Within DFT-HSE06, monoclinic KRbNaIrBr6 (space group Cm) (remark: doubtful: it includes the strain energy of another functional's geometry) is found to have a ΔH_mix relative to Rb2NaIrBr6 (P-3m1) and K2NaIrBr6 (P-3m1) of 0.306 meV/atom.
Within DFT-PBEsol, monoclinic ordered K1.5Rb0.5NaIrBr6 (space group Cm) is found to have a ΔH_mix relative to Rb2NaIrBr6 (P-3m1) and K2NaIrBr6 (P-3m1) of 0.043 meV/atom.